formula, method, remark, result
TaNi₂(110)/hexagonal ZnS(0001)A [4H polytype], r2SCAN+rVV10, this method failed a lab check: work of separation, work of interfacial separation 1.97 J m⁻²
Pmn21 Cu2MgSiSe4(010) on R-3m Ca2AsI(0001), r2SCAN+rVV10, -, work of interfacial separation 0.165 J m⁻²; smallest cross-interface atomic separation 3.45 Å; interface dipole Δ 0.264 eV